compound  space group  case  method  remark  result
CdZn2Se3  P3m1  +1.5% uniaxial strain along [11-20]  LDA  -  directionally averaged hole effective mass (harmonic mean) 0.195 m_0
potassium zinc mercury chloride (K4ZnHgCl8)  Pm  -  r²SCAN  doubtful  directionally averaged hole effective mass (harmonic mean) 1.395 m_0
Y6ScInN8  R-3m  -  GGA-PBEsol  -  directionally averaged hole effective mass (harmonic mean) 0.629 m_0
hafnium orthosilicate  I4_1/amd  +3.6% uniaxial strain along [100]  LAK  -  directionally averaged hole effective mass (harmonic mean) 2.342 m_0
monoclinic potassium hexabromostannate(IV)  -  -1.5% biaxial strain in the (001) plane, other dimensions held  vdW-DF-C09  doubtful  directionally averaged hole effective mass (harmonic mean) 3.247 m_0
lead tin titanium oxide (Pb2SnTiO6)  P4mm  -  GGA-PBE  -  directionally averaged hole effective mass (harmonic mean) 0.635 m_0; energy difference ΔE with respect to the P4/mmm phase -36.96 meV per atom
tungstic oxide  P4/nmm  -1% biaxial strain in the (100) plane  GGA-PBEsol  doubtful  directionally averaged hole effective mass (harmonic mean) 1.651 m_0
KLaSn2O6  I-42m  -  PBE+D3  doubtful  directionally averaged hole effective mass (harmonic mean) 1.427 m_0
SiGe3O8  C2  +3% uniaxial strain along [100], other dimensions held  r²SCAN  -  directionally averaged hole effective mass (harmonic mean) 2.818 m_0; E_strain 1.777 meV per atom; σ_uniaxial (tensile > 0) 1.312 GPa
GeSi3O8  P2/m  -1% biaxial strain in the (010) plane  GGA-PBEsol  -  directionally averaged hole effective mass (harmonic mean) 1.219 m_0; E_strain 2.562 meV per atom; mean in-plane stress (negative in compression) -5.085 GPa
indium gallium nitride (InGaN2)  P3m1  +0.5% uniaxial strain along [0001]  revPBE  -  directionally averaged hole effective mass (harmonic mean) 0.170 m_0
mercury cadmium telluride (HgCd4Te5)  I-4  -  vdW-DF-cx  doubtful: the gap is so narrow that the bands may be inverted  directionally averaged hole effective mass (harmonic mean) 0.070 m_0
GaIn2BN4  Pm  -  LDA  -  directionally averaged hole effective mass (harmonic mean) 0.300 m_0
indium aluminum oxide (In3AlO6)  R3  +1.2% biaxial strain in the (0001) plane  GGA-PBE  doubtful  directionally averaged hole effective mass (harmonic mean) 2.634 m_0
MgCd3S2Se2  Cm  -2% biaxial strain in the (001) plane  PW91  -  directionally averaged hole effective mass (harmonic mean) 0.295 m_0; E_strain 4.255 meV per atom; mean in-plane stress (negative in compression) -1.245 GPa
Al2TeSe  R3m  -  LDA (VWN)  -  directionally averaged hole effective mass (harmonic mean) 0.314 m_0
barium lead hafnium oxide (Ba2PbHfO6)  P4/mmm  -  r²SCAN  doubtful  directionally averaged hole effective mass (harmonic mean) 1.240 m_0
thallium copper bromide (TlCu2Br3)  Cmcm  -  AM05  -  directionally averaged hole effective mass (harmonic mean) 1.235 m_0
GeSiO4  Cmmm  -  LDA  -  directionally averaged hole effective mass (harmonic mean) 1.261 m_0
magnesium zinc tin oxide (MgZnSn2O6)  R3  -  GGA-PBE  -  directionally averaged hole effective mass (harmonic mean) 2.152 m_0
quartz (silicon dioxide)  P3_221  +2% uniaxial strain along [11-20], other dimensions held  GGA-PBE  doubtful  directionally averaged hole effective mass (harmonic mean) 3.760 m_0
cesium lithium lutetium chloride (Cs2LiLuCl6)  R-3m  -  GGA-PBE  -  directionally averaged hole effective mass (harmonic mean) 1.596 m_0
Rb4HCl3  P4/mmm  -  PBEsol+D3  -  directionally averaged hole effective mass (harmonic mean) 1.786 m_0; modulus of rigidity (Hill average) 8.09 GPa; VRH Young's modulus 20.68 GPa; elastic stiffness c11 26.44 GPa; elastic stiffness c12 17.04 GPa
Mg4PI5  P-62m  -  WC  -  directionally averaged hole effective mass (harmonic mean) 0.882 m_0
tungsten molybdenum oxide (WMo3O12)  Pm  +1.5% biaxial strain in the (001) plane, other dimensions held  rev-vdW-DF2  doubtful  directionally averaged hole effective mass (harmonic mean) 1.809 m_0
BaSrZr2O6  Amm2  +2.4% uniaxial strain along [001]  AM05  -  directionally averaged hole effective mass (harmonic mean) 1.429 m_0
In3AlP2As2  Pm  -  GGA-PBEsol  -  directionally averaged hole effective mass (harmonic mean) 0.089 m_0
KLaZr2O6  I-42m  -2.4% biaxial strain in the (001) plane  r2SCAN+rVV10  -  directionally averaged hole effective mass (harmonic mean) 1.322 m_0
PbZnSeTe  R3m  -  PW91  -  directionally averaged hole effective mass (harmonic mean) 0.578 m_0
nickel hafnium tantalum oxide (NiHfTa2O8)  P2  -  GGA-PBE  doubtful  directionally averaged hole effective mass (harmonic mean) 5.069 m_0
cesium rubidium tin chloride (CsRbSn2Cl6)  P4/mmm  -  GGA-PBEsol  -  directionally averaged hole effective mass (harmonic mean) 0.060 m_0
wurtzite magnesium selenide  P6_3mc  +3.6% shear strain between [0001] and [11-20]  LDA  -  directionally averaged hole effective mass (harmonic mean) 0.452 m_0